Cu$_2$SiTe$_4$ (I$\bar{4}$2m, no. 121) was studied in HSE06, where its calculated E$_g$ equals 0.00 eV.